{"formula": "trigonal AgAlSe₂", "sg": "P3m1", "xc": "r²SCAN+D3(BJ)", "lowest Γ-point phonon frequency excluding acoustic modes (imaginary reported as negative) [cm⁻¹]": 45.56, "orientationally averaged electronic relative permittivity ε_r,∞": 8.178, "directionally averaged long-wavelength refractive index": 2.860, "measured": "AgAlSe2 (chalcopyrite, I-42d): refractive index = 2.47"}
{"formula": "orthorhombic Cu₂GeSe₃", "sg": "Imm2", "xc": "PET-MAD-S 1.6 (machine-learned potential)", "lowest Γ-point phonon frequency excluding acoustic modes (imaginary reported as negative) [cm⁻¹]": 55.00}
{"formula": "Cs4OBrI", "sg": "I4mm", "xc": "SevenNet-0 (machine-learned potential)", "lowest Γ-point phonon frequency excluding acoustic modes (imaginary reported as negative) [cm⁻¹]": 17.62}
{"formula": "rhombohedral CaPtCu₂", "sg": "R3m", "xc": "PET-OMat-S (machine-learned potential)", "lowest Γ-point phonon frequency excluding acoustic modes (imaginary reported as negative) [cm⁻¹]": 66.92}
{"formula": "CdPbSTe", "sg": "Pmm2", "xc": "GGA-PBEsol", "lowest Γ-point phonon frequency excluding acoustic modes (imaginary reported as negative) [cm⁻¹]": 41.20}
{"formula": "scheelite-type LuVO4", "sg": "I41/a", "xc": "GGA-PBEsol", "lowest Γ-point phonon frequency excluding acoustic modes (imaginary reported as negative) [cm⁻¹]": 111.2}
{"formula": "orthorhombic Rb₂K₂SeS", "sg": "Pmn2₁", "case": "biaxially strained by -1% in the (010) plane", "xc": "r2SCAN meta-GGA", "lowest Γ-point phonon frequency excluding acoustic modes (imaginary reported as negative) [cm⁻¹]": 49.19, "orientationally averaged electronic relative permittivity ε_r,∞": 3.331, "directionally averaged long-wavelength refractive index": 1.825}
{"formula": "tetragonal HfPtGe₂", "sg": "P4/nmm", "case": "with the lattice vectors of HfCoGe₂", "xc": "r2SCAN meta-GGA", "lowest Γ-point phonon frequency excluding acoustic modes (imaginary reported as negative) [cm⁻¹]": 76.38}
{"formula": "tetragonal Ga₂Al₂B₃Sb₇", "sg": "I4̄m2", "xc": "r2SCAN meta-GGA", "lowest Γ-point phonon frequency excluding acoustic modes (imaginary reported as negative) [cm⁻¹]": 42.08, "orientation-averaged phonon thermal conductivity at 300 K [W/m-K]": 28.20, "κ_ph(300 K) perpendicular to the c axis [W/m-K]": 33.86, "average lattice thermal conductivity of the isotopically pure crystal at 300 K [W/m-K]": 29.60}
{"formula": "tetragonal AuLi", "sg": "I4₁/amd", "xc": "HSE06 hybrid DFT", "lowest Γ-point phonon frequency excluding acoustic modes (imaginary reported as negative) [cm⁻¹]": 79.03}
{"formula": "2H-ScCuO₂", "sg": "P6₃/mmc", "case": "uniaxial strain ε = -3% along [11̄00]", "xc": "r²SCAN+D3(BJ)-ATM", "lowest Γ-point phonon frequency excluding acoustic modes (imaginary reported as negative) [cm⁻¹]": 51.02, "orientationally averaged electronic relative permittivity ε_r,∞": 5.575, "directionally averaged long-wavelength refractive index": 2.361}
{"formula": "tetragonal LaZn₂Al₂", "sg": "P4/mmm", "xc": "WC", "lowest Γ-point phonon frequency excluding acoustic modes (imaginary reported as negative) [cm⁻¹]": 138.0}